First-principles data

## MgAgAs-type SnAuSc
r2SCAN results
formation energy from the elements: -0.85 eV/atom

## V2BiNaO8 (C2/m)
r2SCAN+U results
shear modulus of elasticity: 26 GPa
Young's modulus: 63 GPa

## Ru2BaGe2 (I4/mmm)
r2SCANh results
volume per atom: 21.2 Å^3/atom

## Ga2Tl2SeS3 (C2/c)
r2SCAN results
magnetization M: 0.00 μB/atom

## Ti3Se2S2 (C2/m)
r2SCAN results
volume per atom: 18.9 Å^3/atom

## Zn3Mg3Li8S10 (Pmm2)
r2SCAN results
shear modulus of elasticity: 31 GPa
Young's modulus: 78 GPa

## bismuth(III) telluride (Fddd), neutral vacancy on the Bi sublattice (VBi)
r2SCAN+rVV10 results
total magnetic moment change ΔM upon vacancy formation: 0.00 Bohr magnetons

## Bi2S3 (R-3m)
r2SCAN results
bulk elastic modulus: 23 GPa
experimental value: Bi2S3 (Pnma): bulk modulus = 36.6 GPa

## BiTlCs2Se3 (P213)
r2SCAN+rVV10 results
volume per atom: 37.5 Å^3/atom

## CaCdBeSO4F4 (Pmma)
r2SCAN results
formation energy from the elements: -2.68 eV/atom

## La2UO6 (P212121)
r2SCAN results
shear modulus of elasticity: 37 GPa
Young's modulus: 100 GPa

## TiVN (I-4m2), interstitial H
r2SCAN results
E_bind (single H interstitial): 0.56 eV
relaxation volume of one H interstitial: 0.1 Å^3
net spin moment change of the simulation cell after inserting one hydrogen atom: -0.50 Bohr magnetons

## InScCaTeSe6 (C2)
r2SCAN results
density: 4.74 g/cm3
formation energy with respect to competing phases: 47 meV per atom
cohesive energy of the solid: 3.68 eV/atom

## cubic dicalcium stannide (Fm-3m)
r2SCAN+rVV10 results
formation energy from the elements: -0.76 eV/atom

## BiY2O2 (Cmce)
r2SCAN results
density: 6.85 g/cm3
formation energy with respect to competing phases: -59 meV per atom
cohesive energy of the solid: 6.18 eV/atom
N(EF): 0.07 per eV per atom

## Mg8PbSi7F48 (R-3), (10-11) surface
r2SCAN results
surface energy per unit area: 0.81 J m-2